Calculated properties

r2SCAN meta-GGA run on a Si dangling bond (backed by two C and one N) with added NH2 near the interface of nitrided SiO2 on 4H-SiC(11-20), 0.7 Å into the 4H-SiC from interface 1 (remark: one site in one model; the site was built around H, so may be tight; a lower structure may be missing; its depth differs with its charge; not checked against measurements) finished: free-radical NH2 binding energy (positive for binding), total charge 0 unchanged = 4.54 eV, binding energy (positive if bound) relative to a free NH2 radical (Fermi level at the VBM of 4H-SiC) = 3.63 eV, binding energy (positive if bound) relative to a free NH2 radical (Fermi level at mid-gap of 4H-SiC) = 4.54 eV, binding energy (positive if bound) relative to a free NH2 radical (Fermi level at the CBM of 4H-SiC) = 4.30 eV
rev-vdW-DF2 on r2SCAN+rVV10 geometries run on bond-switching model of amorphous SiO2 at normal density, reaction Si-O + H2 → Si-H + H-O of one molecule with one Si-O bond, one representative site, d(Si–O) = 1.62 Å, ∠Si–O–Si = 127°, attacked Si bound to 4 O, leaving O to 2 Si (remark: not checked against measurements; the glass is a bond-switching model) finished: E(pre-reaction complex) − E(empty glass) − E(free molecule) = 0.03 eV
HSE06 hybrid DFT run on polar o-ZrO2 co-doped on the cation sublattice with Ge (6.25%) and Sn (6.25%), 0 GPa, Zr28Ge2Sn2O64 quasirandom supercell, single configuration, single domain, 1-axis on the long axis, 3-axis on the polarization vector as defined from cubic fluorite (remark: not checked against measurements; the polar phase is strongly distorted) finished: stiffness tensor element c44 = 76 GPa, stiffness tensor element c55 = 8 GPa, stiffness tensor element c66 = 81 GPa
DD-RSH-CAM run on Ge4SeS3 (P-1), W on Ge's site, an ordered alloy, on the 2i site with 3 S neighbours at a mean 2.44 Å finished: highest stable charge state = 1 e
PBEsol + non-self-consistent spin-orbit coupling on rescaled r2SCAN geometries run on TaP (I41md, #109), free-standing 2.85 nm thick (001) film, at 300 K, transport along the less conducting in-plane <100> axis, 20 atomic planes, top and bottom surfaces differ, upper one terminated by Ta (remark: not checked against measurements; functionals differ widely on its moments) finished: ballistic conductance per unit width G/W = 8.97 G₀/nm, ballistic Landauer conductance per cross-sectional area G/A = 0.245 ×10¹⁵ S/m², per-area ballistic conductance ratio (G/A)/(G/A)_bulk = 6.86, bulk-normalized conductivity (CRTA, same τ as bulk) = 5.47
r2SCAN meta-GGA run on non-crystalline In-Zn oxide of metal composition In:Zn = 5:1, O atom (neighbours In at 2.07 Å (which has 5 O), In at 2.10 Å (5 O), In at 2.12 Å (6 O), Zn at 2.19 Å (4 O)), quenched sample no. 4, free of defects (remark: not checked against measurements; a learned potential made the glass) finished: ΔEB(O 1s, initial state) with respect to the pristine-film O average = 0.26 eV
ωB97X-D3(BJ) run on intermediate in the gas-phase protonolysis reaction Mo(CH2CHCH2)4 + HCl → Mo(CH2CHCH2)3Cl + CH3CHCH2, spin singlet, having only the reactant's Mo-C and the product's H-C among the reacting bonds finished: length of the Mo–C bond that is cleaved in the reaction = 2.32 Å, Mo–C Mayer BO (bond cleaved in the reaction) = 1.30, length of the H–Cl bond that is cleaved in the reaction = 2.37 Å, H–Cl Mayer BO (bond cleaved in the reaction) = 0.18, r_Mo–Cl (bond formed during the reaction) = 4.20 Å, MBO of the Mo–Cl bond that forms in the reaction = 0.03
r2SCAN with semicore states run on amorphous multicomponent oxide with In, Ga and Zn cations in a mole ratio of 3:2:1, Ga atom (bonded to 4 O at 1.84 to 1.88 Å), quenched sample no. 6, free of defects (remark: such values missed their lab check; a learned potential made the glass; the sign means little, as η is near 1) finished: ⁷¹Ga quadrupole coupling constant (C_Q) = 14.9 MHz
r2SCAN meta-GGA run on amorphous In-Ga-Zn oxide (In:Ga:Zn = 3:1:1), In atom (bonded to 5 O; to 6 O without the defect; 2.21 Å from the defect) at an O vacancy (charge +2; the missing O was bonded to 3 In; nearest metals In at 2.2 Å, In at 2.5 Å, In at 3.1 Å, Ga at 3.5 Å and In at 3.5 Å) (remark: such values missed their lab check, which had only other elements; a learned potential made the glass) finished: C_Q(¹¹⁵In) = -147 MHz, quadrupolar asymmetry parameter ηQ = 0.40
r2SCAN+rVV10 run on clean AlAs(110) surface, neutral In atom on Al's site, 1.36 nm² surface cell finished: top-layer In Bader charge = 0.77 e, Bader charge of the In atom in the second atomic layer = 0.80 e, Bader charge of the In atom in the third atomic layer = 0.81 e, In Bader charge (4th atomic layer) = 0.84 e, Bader charge of the In atom in the sixth atomic layer = 0.84 e
PBE0-D3(BJ)//ωB97X-D3(BJ) run on gas-phase dissociation MgCpCl → MgCp + Cl (remark: not checked against measurements) finished: dissociation energy at 0 K = 4.77 eV
r2SCAN+rVV10 run on freestanding (001)-oriented ZrO2 thin film 6 cation layers thick, cut from the ferroelectric orthorhombic Pca2_1 phase, P along [001], 1×2 supercell, 2 each of OH⁻ on the (+) polar surface and H⁺ on the (−) polar surface, Zr-site doping with 1 Zn plus 1 O vacancy per 53 Å² supercell, Zn in cation layer 1 counted from the (−) surface (remark: not checked against measurements; sensitive to the arrangement of H; the k-mesh can miss a band edge) finished: surface ionization energy at the positive end of the polarization = 6.46 eV, VBM depth below the vacuum level of the negative polar face = 6.45 eV, electron affinity χ of the positively poled surface = 2.67 eV, electron affinity χ of the negatively poled surface = 2.67 eV, calculated band-gap energy (counting any surface states) = 3.8 eV
r2SCAN meta-GGA run on diffusion of the interstitial N along the coincidence interface of C54 TiSi2(001) with Si-terminated 3C-SiC(111), surface unit cell ratio 3:7, rotation angle 10.7°, SiC strain 1.6% and 1%, axis convention a < b < c (remark: this method missed its lab check; an idealized interface) finished: energy of the defect at the boundary minus that of the same defect in bulk TiSi2 = -2.59 eV
r2SCAN meta-GGA run on amorphous multicomponent oxide with In, Ga and Zn cations in a mole ratio of 4:1:1, In atom (bonded to 5 O; to 4 O without the defect; 3.86 Å from the defect) at an O vacancy (charge 0; the missing O was bonded to 4 In; nearest metals In at 1.8 Å, In at 2.0 Å, In at 2.4 Å, In at 2.7 Å and In at 3.6 Å) (remark: not checked against measurements; a learned potential made the glass; it may ionize in a larger cell; with the core hole its sign may differ) finished: ΔEB(In 1s, initial state) with respect to the pristine-film In average = -0.19 eV, defect-induced initial-state shift in the In 1s binding energy of the same atom = -0.14 eV
detailed balance with unit sticking on rev-vdW-DF2 run on MeCpH adsorbed on Si-terminated HfSi(210) (axes b < c < a), MeCpH: 1-methylcyclopentadiene (remark: this method missed its lab check on binding energies) finished: log10 of the rate constant for desorption in s⁻¹ at 200 °C = 5.5, log10 of the rate constant for desorption in s⁻¹ at 300 °C = 7.7, log10 of the rate constant for desorption in s⁻¹ at 400 °C = 9.2
B2GP-PLYP-D3(BJ)//ωB97X-D3(BJ) run on the gas-phase dissociative electron attachment e⁻ + Hf(OMe)4(NCMe) → Hf(OMe)3(NCMe)⁻ + OCH3, NCMe: acetonitrile (remark: not checked against measurements) finished: 0 K thermochemical threshold energy = 2.94 eV
r2SCAN meta-GGA run on Ta (P42/mnm, #136), He at an interstitial site (He_i), alternative low-energy site, He coordinated by 4 Ta, 1.83 Å from the nearest ideal Ta position (remark: not checked against measurements) finished: relative energy E_rel with respect to the site most favoured by r2SCAN (He with 4 neighbouring Ta, no zero-point correction) = 0.01 eV
B2GP-PLYP-D3(BJ)//ωB97X-D3(BJ) run on gas-phase dissociation SbMe2(NiPr2) → SbMe(NiPr2) + CH3 (remark: not checked against measurements) finished: dissociation energy at 0 K = 2.39 eV
r2SCAN+rVV10 run on amorphous phase of CaMgSi2O6, reaction Mg-O + NH3 → Mg-NH2 + H-O of one molecule with one Mg-O bond, at one 1.97 Å bond picked for a low product, with the attacked Mg bonded to 4 O, and the leaving O to 1 Si and 2 Mg at angles of 112° and 125° to the bond, at the transition state (remark: a learned potential made the glass; other bonds change too; the attacked bond doesn't fully break) finished: q_Bader(attacked Mg) = 1.69 e, AIM charge on the departing oxygen atom = -1.46 e, partial charge (Bader) on the molecule's N = -1.58 e, Bader charge on the transferred H atom = 0.59 e
r2SCAN + one-dimensional multiphonon theory with HSE06 coupling run on alpha-Al2O3, Ni on the Al site (Ni_Al), spin magnetic moments of 2 and 1 μB in charge states -1 and -2, respectively (remark: from an extrapolated curve; other routes probably dominate; depends on where the coupling is taken; such values missed their lab check badly, and real capture can be far faster) finished: direct multiphonon electron capture cross-section at 300 K, charge state -1 = 5.1e-20 cm²
r2SCAN on r2SCAN+rVV10 geometries run on free-standing (001) slab of monoclinic (P21/c) ZrO2 with 6 cation layers, bare 2×1 supercell of 54 Å² with 1 La substituting for Zr and 1 interstitial H, dopants at mid-film (remark: not checked against measurements) finished: E_sol (from H2O and hexagonal La2O3, releasing m-ZrO2) = 0.293 eV per La, doping-induced change in vacuum-level offset (absolute value) = 0.17 eV
DFT (PBEsol) run on anatase TiO2:Gd,H (1 Gd replacing Ti, 1 interstitial H, 16-formula-unit cell), Pm-symmetry configuration, lowest in energy of those found, stress σ = 0 (remark: not checked against measurements) finished: min. optical phonon freq. at Γ (49 atoms/cell, no NAC) = 41 cm-1, highest long-wavelength optical phonon frequency (49-atom cell, no longitudinal-transverse splitting) = 3447 cm-1
binary-encounter-Bethe (BEB) theory on G0W0 levels//ωB97X-D3(BJ) run on gaseous AlMe2(StBu), name: (tert-butanethiolato)dimethylaluminium (remark: not checked against measurements) finished: total cross section for ionization by electron impact at 10 eV = 0.261 Å², total cross section for ionization by electron impact at 12 eV = 1.38 Å², total cross section for ionization by electron impact at 15 eV = 4.32 Å², total cross section for ionization by electron impact at 20 eV = 10.5 Å², total cross section for ionization by electron impact at 30 eV = 18.9 Å², total cross section for ionization by electron impact at 50 eV = 25.0 Å²
r2SCAN meta-GGA run on Si dangling bond back-bonded to three Si atoms near the HfSiO4/Si(001) interface, 0.5 Å into the Si from interface 2, the lower (001) face of Si against HfSiO4, total charge 0, reaction: Si• + HCl → Si-Cl + H (remark: one path at one site in one model; the released atom ends up bonded, not free; not checked against measurements) finished: energy of the reaction-path starting point relative to the neutral dangling bond and HCl at infinite separation = 0.20 eV, final-state energy relative to the isolated neutral dangling bond and gas-phase HCl = -1.12 eV
r2SCAN+rVV10//rev-vdW-DF2 run on solid Gd(C13H32N3Si2)(hmds)2 (C13H32N3Si2 has SMILES CC(C)N=C([N-]C(C)C)N([Si](C)(C)C)[Si](C)(C)C), molecular crystal, space group P21/c, Z = 4 in the primitive cell, hypothetical structure based on the Ce analogue (remark: the same calculation in rev-vdW-DF2 missed its lab check on differences between like compounds) finished: static energy of sublimation ΔE_sub, phonons and molecular vibrations excluded = 161.8 kJ/mol, estimated sublimation enthalpy ΔH_sub at 298 K (static ΔE_sub − 2RT) = 156.8 kJ/mol
DFT-LDA run on sphalerite-structure GaN:(Li,Si) with 12.5 at.% Li and 25 at.% Si relative to all cations, zero external stress, random alloy modelled by one Ga30Si12Li6N48 SQS (remark: not checked against measurements) finished: ΔE vs. wurtzite (B4) = 41.8 meV per formula unit
DD-PBE0 on HSE06 geometries run on Si, Au-Cr pair (Au_Si–Cr_i), charge -1, spin 2, about Cs symmetry, nucleus: Si with 4 Si at 2.31 to 2.36 Å, 4.8 Å from the atom with the most spin, mean of 2 alike (remark: sensitive to the k-mesh) finished: atomic spin population (Voronoi partitioning) = 0.019 electrons
r2SCAN on r2SCAN+rVV10 geometries run on clean Mo(110), surface Mo atom (bonded to 10 Mo, and to 2 C and Ru of the adsorbate; 0.2 Å above the adsorbate-free surface's top heavy atom) beside intact adsorbed RuCp2, areal coverage of 0.89 per square nanometer (remark: partly dissociated, with a bond stretched by over 18%) finished: ground-state Bader charge of Mo = 0.48 e, final-state Bader charge of Mo, including the core-hole charge = 0.00 e
r2SCAN ΔSCF on r2SCAN+rVV10 geometries run on OH-terminated m-ZrO2(-111) (4.5 bridging OH nm⁻²), Cl atom (bonded to B, and to Zr of the surface; one of 2 alike) of intact adsorbed BCl3, areal coverage of 0.75 per square nanometer (remark: not checked against measurements; a bond of the surface opens) finished: Cl 2p3/2 binding energy shift relative to Cl bonded to B in gas-phase BCl3 = -2.40 eV, ΔBE_initial(Cl 2p3/2) vs. Cl bonded to B in BCl3(g) = -0.83 eV, screening contribution to the Cl 2p3/2 binding energy shift with respect to Cl bound to B in gaseous BCl3 = -1.57 eV
rev-vdW-DF2 run on Al(C2H5)2(EtCp) adsorbed on Al/Ru-terminated RuAl(110) (remark: an adsorbate's ring lies on the surface, and has nearly left its metal) finished: zero-point energy change on adsorption (ΔZPE) = -0.12 eV, sum of net atomic Bader charges over the adsorbate = -0.30 e, ΔΦ_ads at an area of 1.77 nm² per adsorbate = -0.81 eV, wavenumber of the stiffest harmonic adsorbate mode = 3068 cm-1
HSE06 hybrid DFT run on an O vacancy with added 2 H near the interface of SiO2 on Si0.5Ge0.5(001) strained to Si, 0.3 Å into the Si0.5Ge0.5 from interface 1 (remark: one site in one model; not checked against measurements) finished: binding energy of 2 H relative to free atoms (positive = bound), in charge state 0 before and after = 4.99 eV, binding energy relative to 2 free H atoms (positive if bound), Fermi level at the VBM of Si0.5Ge0.5 = 4.99 eV, binding energy relative to 2 free H atoms (positive if bound), Fermi level at mid-gap of Si0.5Ge0.5 = 4.99 eV, E_bind (positive = bound) referenced to 2 H atoms in vacuum, EF = EC of Si0.5Ge0.5 = 4.99 eV
optB88-vdW//rev-vdW-DF2 run on reaction Pt(CO)* → Pt* + CO* on Si-terminated PtSi(011) (axes b < a < c) precovered with 5.1 Cl per nm², surface cell area 1.58 nm² (remark: the same calculation in rev-vdW-DF2 missed its lab check on clean surfaces' barriers; the surface itself rearranges) finished: barrier height from the adsorbed reactant to the transition state = 1.38 eV, reverse reaction barrier with respect to separately adsorbed products = 0.00 eV, difference in gas-referenced transition-state energy between the covered and clean surfaces (covered − clean) = 0.45 eV